We ran r²SCAN+U+rVV10 on Mn7As10O18Cl8 in P-1 and found that its bulk modulus is 28 GPa.

When Na3OsO4(OH)2 in P21/m is calculated with r2SCAN, the bulk modulus is 43 GPa.

We ran r2SCAN on the (001) surface of TaNbAl6 in P4/mmm and found that its surface energy is 2.21 J/m².

When DyAsTe in Pnma is calculated with HSE06+D3 (remark: 4f levels left out), the theoretical band gap is 0.52 eV.

When LaIn7Ga24O48 in Cm is calculated with B3LYP, the magnetic moment is 0.00 μB per atom.

We ran RPBE on the (10-14) face of HfTaC2 in R-3m and found that its adsorption energy of CO by RPBE is -0.538 eV.

We ran r2SCAN on Pr3DyO6 in R-3 (remark: 4f levels left out) and found that its theoretical band gap is 4.44 eV.

When Zn3BeSe4 in P-43m is calculated with r2SCAN, the density is 5.09 g/cm³, the energy above competing phases is 16 meV/atom and the cohesive energy is 3.14 eV/atom.

We ran r2SCAN on a neutral Cu vacancy defect (Vac_Cu) in Cu2SiTeS2 in Imm2 and found that its change of the net moment by a vacancy is 0.00 μB.

We ran r²SCAN+U+rVV10 on LuCu6O8 in Fm-3m and found that its volume is 12.9 Å³ per atom.

When CaBeO2 in P212121 is calculated with HSE06, the volume is 10.1 Å³ per atom.

When ZrTa9Si6 in Amm2 (spin polarisation off) is calculated with r2SCAN, the density is 12.10 g/cm³, the cohesive energy is 7.18 eV/atom and the states at Fermi level is 0.463 per eV per atom.